First-principles data

alpha-alumina, zinc atom occupying an aluminum lattice site by HSE06 (remark: a lower state may be missing; not checked against measurements) => ZPL of the conduction-band-to-defect transition (initial charge state 0) 7.09 eV, structural relaxation energy after a defect of charge 0 captures an electron 0.85 eV, average phonon energy ⟨ħω⟩ for electron trapping at a defect of charge 0 82 meV, lower bound to the Huang-Rhys S factor for electron capture at a centre in charge state 0 10.3, classical electron capture barrier for charge state 0 11.55 eV, luminescence band maximum for radiative capture of an electron by the defect with charge 0 6.25 eV
gas-phase ligand-exchange reaction SiCl<sub>4</sub> + Zn(C<sub>2</sub>H<sub>5</sub>)<sub>2</sub> → SiCl<sub>3</sub>CH<sub>2</sub>CH<sub>3</sub> + Zn(C<sub>2</sub>H<sub>5</sub>)Cl by PW6B95-D3(BJ)//ωB97X-D3(BJ) (remark: not checked against measurements) => enthalpy change of the reaction at 298 K -103.4 kJ/mol
antipolar orthorhombic (Pbca) HfO2 with Fe on 6.25% of the cation sites and compensating vacancies on 1.56% of the O sites, stress-free, one quasi-random Hf30Fe2O63 cell by r2SCAN+rVV10 (remark: not checked against measurements) => shortest lattice parameter of the pseudocubic cell 4.986 Å, intermediate pseudo-cubic cell parameter 5.050 Å, maximum pseudocubic lattice parameter 5.202 Å
gas-phase reaction Te(SiMe3)2 → Te(SiMe3) + SiMe3 by ωB97M-V//PBE0-D3(BJ) (remark: spin-orbit coupling is treated only roughly) => bond dissociation enthalpy at 298 K 289.1 kJ/mol, reaction free energy at 298 K and 1 bar 234 kJ/mol, reaction free energy at 500 K and 1 bar 195 kJ/mol, reaction free energy at 700 K and 1 bar 157 kJ/mol
amorphous indium gallium zinc oxide with an atomic ratio of In:Ga:Zn = 3:1:2, H atom (neighbours Zn at 1.78 Å (which has 4 O), In at 1.96 Å (5 O), In at 2.10 Å (5 O); nearest O at 2.61 and 2.68 Å) at an O vacancy holding one H (charge +1; as H on metal; the missing O was bonded to 2 In, 1 Ga and 1 Zn; nearest metals Zn at 1.8 Å, In at 2.0 Å, In at 2.1 Å, Ga at 2.8 Å and Ga at 3.5 Å) by LAK on r2SCAN geometries (remark: such values missed their lab check, which had only other elements; a learned potential made the glass; the sign means little, as η is near 1) => electric quadrupole coupling constant C_Q of the ²H nucleus -0.040 MHz, quadrupolar asymmetry parameter η<sub>Q</sub> 0.99
the Si adatom on Pd-terminated Fe2P-type Pd2Si(10-11), ideal cut, lowest-energy termination by RPBE + transition-state theory with r2SCAN vibrations (remark: the same calculation in r2SCAN missed its lab check on pure metals' adatoms; the vibrations may not be converged with the k-points; the crystal distorts easily, so it may depend on the cell; may be far off, as the crystal is nearly unstable; the path runs obliquely to this direction) => log10[D<sub>d</sub> (cm²/s)] across [010] at T = 300 °C -7.1, common logarithm of the surface mass-transport product δD (cm³/s) across [010] in stoichiometric material at 100 °C -29.4, common logarithm of the surface mass-transport product δD (cm³/s) across [010] in stoichiometric material at 300 °C -22.6, common logarithm of the surface mass-transport product δD (cm³/s) across [010] in stoichiometric material at 400 °C -20.7
gas-phase dissociative electron attachment e⁻ + ZrCpMe2 → ZrMe2⁻ + Cp by r2SCAN-D4//ωB97X-D3(BJ) (remark: not checked against measurements) => thermochemical threshold E<sub>th</sub>(0 K) 3.74 eV
bare copper(111), reaction C4H10N* + H2 → BuNH2 + H* at a full inhibitor layer of butylamine (bound by BuNH2 → C4H10N* + ½ H2; 6.1 per nm²), 1.48 nm² supercell, gas pressure 10 Pa by transition-state theory on optB88-vdW//r2SCAN+rVV10 (remark: r2SCAN+rVV10 missed its lab check on layers' densities and losses; a higher saddle may lie on the way; an unconfirmed saddle; the saddle may be that of another motion; with estimated vibrations) => log10 of the net rate per site in s⁻¹ at 150 °C, ignoring competing reactions -6.3, log10 of the net rate per site in s⁻¹ at 250 °C, ignoring competing reactions -4.3, log10 of the net rate per site in s⁻¹ at 350 °C, ignoring competing reactions -3.0, log10 of the net rate per site in s⁻¹ at 450 °C, ignoring competing reactions -2.0
RP-phase Ba<sub>2</sub>TiO<sub>4</sub>, stress-free, space group Cmcm, the ideal Ruddlesden-Popper cell's axes a ≤ b by PBEsol on r2SCAN+rVV10 geometries (remark: not checked against measurements; functionals give different space groups) => site-averaged aa component of the O Born effective charge tensor -2.96 e, mean Born effective charge Z*<sub>bb</sub> of O -2.96 e, site-averaged BEC of O along c -2.67 e
the reaction BCl* → B* + Cl* on Ir(111) by rev-vdW-DF2 (remark: not checked against measurements) => reaction energy E<sub>rxn</sub>, non-interacting separate adsorbates 0.63 eV
GaN/SiO<sub>2</sub> heterostructure formed on the polar surfaces of GaN, Si atom (bonded to 4 O at 1.61 to 1.64 Å; 6.1 Å into the amorphous SiO2 from the interface at the N face (000-1) of GaN) (the higher in binding energy of 2 such) in a stack by HSE06 ΔSCF (remark: atoms' shifts narrowly missed their lab check; one small model of the interface; the frozen core made Si's shifts 12% too large in test molecules) => Si 2p CLS vs. mean BE inside a-SiO<sub>2</sub> 0.13 eV
the reaction AlH(CH3)2* → AlH(CH3)* + CH3* on Al-terminated RuAl(100) precovered with 22.3 Ru per nm², 1.07 nm² cell by r2SCAN+rVV10//rev-vdW-DF2 (remark: the same calculation in rev-vdW-DF2 missed its lab check on clean surfaces' barriers; a bond is so stretched that an adsorbate may be little more than its pieces; the program warned about an electronic state; an adsorbed state may be short-lived; it may split as it lands; the barrier may be far too high, as the path may not begin at the reactant's lowest pose; the layer is metastable; further bonds break past the saddle) => reaction barrier measured from the adsorbed reactant 0.43 eV
amorphous indium gallium zinc oxide with an atomic ratio of In:Ga:Zn = 2:1:3, O atom (bonded to 1 In and 3 Zn; 2.83 Å from the defect) at an O vacancy (charge 0; the missing O was bonded to 2 In and 1 Zn; nearest metals Zn at 1.7 Å, In at 1.9 Å, In at 2.1 Å, In at 3.3 Å and Zn at 3.5 Å) by r²SCAN (remark: not checked against measurements; a learned potential made the glass; it may ionize in a larger cell; with the core hole its sign may differ) => O 1s XPS binding energy shift (initial-state approximation) referenced to the mean of all O sites in the defect-free film 0.64 eV, initial-state contribution to the O 1s binding energy shift, referenced to the same atom with no defect present 0.07 eV
an O vacancy with added F near the interface of amorphous Al2O3 on amorphous InGaZnO4, 0.2 Å into the amorphous InGaZnO4 from interface 1 by HSE06 (remark: one site in one model; a lower structure may be missing; not checked against measurements) => passivation reaction energy referenced to F<sub>2</sub> molecules, with the Fermi level at mid-gap of amorphous InGaZnO<sub>4</sub> (negative = exothermic) -3.15 eV, defect passivation energy using HF precursor, 1/2 H<sub>2</sub> released, mid-gap Fermi level of amorphous InGaZnO<sub>4</sub> (negative = energy released) -0.24 eV
conversion of adsorbed CH<sub>3</sub>CCHC(CH<sub>3</sub>)O and adsorbed oxygen into adsorbed CH<sub>3</sub>CCHC(CH<sub>2</sub>)O and adsorbed OH on Mo(110) by r2SCAN+rVV10//rev-vdW-DF2 (remark: not checked against measurements) => reaction energy E<sub>rxn</sub>, non-interacting separate adsorbates 0.50 eV
C<sub>2</sub>H<sub>2</sub>(ads) → 2 CH(ads) on Ru(0001) by rev-vdW-DF2 (remark: not checked against measurements) => reaction energy E<sub>rxn</sub>, non-interacting separate adsorbates -0.42 eV
bare m-HfO<sub>2</sub>(-111) surface, ordered monolayer of the thiol C12H26S (R-SH → RS* + H*, R = dodecyl, H* on a surface anion), 4.58 molecules per square nanometre, with 2 in the computational cell by rev-vdW-DF2 (remark: this kind of calculation missed its lab check; protons moved, so the layer isn't quite the equation's product) => monolayer thickness (top atom of the uncoated surface to top atom of the molecules, excluding H) 13.2 Å
Zn/Sn co-substituted wurtzite AlN with cation-site fractions of 25% Zn and 25% Sn, 0 GPa, Al<sub>24</sub>Zn<sub>12</sub>Sn<sub>12</sub>N<sub>48</sub> quasirandom supercell, single configuration by r2SCAN+rVV10 => mass density 5.159 g/cm3, effective polar optical phonon frequency in the plane normal to c 537 cm^-1, effective frequency of polar phonons polarised along c 504 cm^-1
Al(Me-amd)(C2H5)2 adsorbed on Al-terminated θ-CuAl2(001), Me-amd: N,N'-dimethylacetamidinate by r2SCAN+rVV10//rev-vdW-DF2 (remark: the same calculation in rev-vdW-DF2 missed its lab check on binding energies) => harmonic Gibbs free energy of adsorption at 10 Pa and 200 °C -0.25 eV, harmonic Gibbs free energy of adsorption at 10 Pa and 300 °C 0.12 eV, harmonic Gibbs free energy of adsorption at 10 Pa and 400 °C 0.48 eV
C_Rh in Rh(110) (site depth 1.2 Å), off-site relaxation of C by rev-vdW-DF2 (remark: this method missed its lab check on pure metals) => formation energy of substitutional C at the Rh site with respect to CH<sub>4</sub>(g) − 2 H<sub>2</sub>(g) and Rh(s) 2.29 eV, ΔE<sub>seg</sub> (this site minus the equivalent site at 5.2 Å depth) -1.07 eV
clean (010) face of orthorhombic NiSi (Pnma, shortest axis b), O atom (bonded to C, and to Si of the surface) of intact adsorbed CF3COOH, coverage 0.89 × 10¹⁴ cm⁻² by PBEsol ΔSCF on r2SCAN+rVV10 geometries (remark: its lab check passed, but had no case like this; the thin slab distorts; the surface is metastable, as it has a lower form; at best metastable, as a reacted form is lower) => O 1s BE (vs. E<sub>F</sub>, one-point calibration to experiment) 532.00 eV
Wulff-shaped particle of brookite (Pbca) TiO2, with water at a chemical potential of -1.0 eV from a free molecule's energy at 0 K, from bulk and surface energies alone by PBEsol on r2SCAN+rVV10 geometries (remark: the same calculation in r2SCAN+rVV10 missed its lab check; probably wrong, as the bulk phases come out in the wrong order) => equivalent sphere diameter above which it is more stable than the rutile (P42/mnm) phase (at that phase's density) 5.7 nm
SiCl<sub>4</sub> adsorption on clean P4_2/mnm GeO<sub>2</sub>(110), coverage 0.93 per nm², reacted: split into SiCl3 (on O) and Cl (on Ge), 1 Si-Cl bond opened by HSE06-D3//r2SCAN+rVV10 (remark: not checked against measurements; depends on the slab's thickness; other products may be lower) => reaction energy for chemisorption from the gas, with reaction at the surface (negative = exothermic) -2.08 eV
a-InGaZnO<sub>4</sub> (cooling rate 270 K/ps), O atom (bonded to 1 In, 1 Ga and 1 Zn; 3.31 Å from the defect) at an O vacancy (charge 0; the missing O was bonded to 2 In, 1 Ga and 1 Zn; nearest metals Ga at 1.5 Å, Zn at 2.2 Å, In at 2.3 Å, In at 2.8 Å and Ga at 3.3 Å) by LAK on r2SCAN geometries (remark: such values missed their lab check; a learned potential made the glass) => nuclear quadrupole coupling constant C_Q of ¹⁷O 4.20 MHz
m-zirconia, titanium atom occupying a zirconium lattice site, charge +1, spin 1/2, about C1 symmetry, nucleus: O with 3 Zr at 2.04 to 2.17 Å, 2.77 Å from the atom with the most spin by PBEsol on HSE06 geometries (remark: a lower, rearranged state exists) => Fermi contact hyperfine coupling a<sub>iso</sub> of ¹⁷O -4.46 MHz, axial component of the ¹⁷O hyperfine tensor, (A∥ − A<sub>iso</sub>)/2 -9.13 MHz, e²qQ/h for ¹⁷O 1.01 MHz, atomic spin population (Voronoi partitioning) 0.058 electrons
reaction 1.321 NbSi2(s) + NbCl5(g) → 0.4643 Nb5Si3(s) + 5/4 SiCl4(g) by r2SCAN+rVV10//rev-vdW-DF2 (remark: this method missed its lab check, putting depositions too far uphill) => ZPE-uncorrected reaction energy (electronic energies only) -0.76 eV, reaction Gibbs energy at 200 °C with all gaseous species at partial pressures of 1 bar -0.82 eV, reaction Gibbs energy at 300 °C with all gaseous species at partial pressures of 1 bar -0.83 eV, reaction Gibbs energy at 400 °C with all gaseous species at partial pressures of 1 bar -0.84 eV
bare tungsten(110), tetrakis(dimethylamido)hafnium adsorbed on a full inhibitor layer of chlorotrimethylsilane (bound by SiMe3Cl → SiC3H9* + Cl*; 2.0 per nm²), less one molecule per cell,, A = 1.48 nm² per cell by r2SCAN+rVV10 (remark: not checked against measurements; the inhibitors move aside, over an unknown barrier) => energy of molecular adsorption, with negative values meaning bound -2.42 eV
4H-SiC in P63mc, O on C's site next to interstitial H, 4H polytype, charge +1, C1 symmetry, local vibrational mode: the 2nd highest of 4, a bend or wag of H across its bonds to Si and Si by PBEsol at r2SCAN's lattice (remark: the structure may be metastable in r2SCAN) => harmonic vibrational frequency 1061 cm^-1
As substituting for Si at the coincidence interface of C54 TiSi2(001) with Ta-terminated WC-type TaN(0001), 1 solute atom/1.38 nm², supercell matching 7:19 surface cells, rotation θ = 4.2°, ε(TaN) = -1.2%, -1.8%, with a < b < c by r²SCAN (remark: not checked against measurements; an idealized interface, with no sites tried inside the TaN; the host has moments that may be an artifact) => impurity segregation energy at the most favourable site with respect to a substitutional lattice site in bulk TiSi<sub>2</sub> (negative = exothermic) -0.40 eV
SiI* dissociation to I* + Si* over Si-terminated TaSi<sub>2</sub>(10-12) by rev-vdW-DF2 (remark: not checked against measurements; the surface itself rearranges) => reaction energy E<sub>rxn</sub>, non-interacting separate adsorbates -0.30 eV
β-silicon nitride, platinum atom occupying a silicon lattice site, 1E20 defects/cm3 of charge -4, Pt relaxes away from the ideal site, no phonon scattering by carriers, direction-averaged by PBEsol (partly with r2SCAN force constants) + T-matrix and Boltzmann transport (remark: the same calculation in r2SCAN missed its lab check on dopants that give free carriers; the defect's scattering is probably a little low; this method makes the pure crystal's conductivity far too high; a defect's relative effect may be much too large) => relative decrease in lattice thermal conductivity κ<sub>L</sub> at 300 K 77 %
atomic Br adsorbed on TiN(111), with a full layer of NH in the places of the next N, coverage 1.08 per nm² by r2SCAN+rVV10 (remark: an idealized termination) => energy cost of deforming the surface to its adsorbed geometry 0.24 eV, interaction term of the adsorption energy, with adsorbate and surface in their deformed geometries -2.94 eV, E<sub>c</sub>^nl contribution to E<sub>ads</sub> -0.13 eV, ΔZPE of adsorption 0.01 eV, highest harmonic vibrational frequency of the adsorbate 110 cm^-1